First-principles data

Compound	Case	Functional	Remark	Reaction energy for hydroxylating the stoichiometric interface from O2 and H2 at 0 K, uncorrected [eV per OH added]
short-circuited TiN(111)/ZrO2(001)/TiN(111) capacitor with a polar Pca2_1 film and Ti-terminated electrodes	8 cation planes thick, rock-salt TiN strained to fit the film, abrupt single-domain model, polarization counted from cubic fluorite, with 1/2 O added and 1/2 H added for each outermost cation at its top interface, polarized toward the top interface	spin-polarized r²SCAN+rVV10 on geometries relaxed without spin	not checked against measurements; includes any change in the interface's reconstruction	-6.43